Computed values

Task: estimate the RPBE//r2SCAN+rVV10 result for the reaction Li(OH)* → Li vacancy + Li(OH)(g) at a top Li atom (originally bonded to 5 F) on LiF(100) (1.18 nm² cell) (remark: not checked against measurements).
Answer: desorption energy of the etch product 2.95 eV

Q: What does G0W0@ωB97X-D3(BJ)//ωB97X-D3(BJ) give for gaseous AlH2(PH3) (name: dihydrido(phosphine)aluminium) (remark: not checked against measurements)?
A: The binding energy of occupied level 7 (counted from the highest, with levels of like energy grouped) is 15.1 eV and the binding energy of occupied level 8 (counted from the highest, with levels of like energy grouped) is 22.3 eV.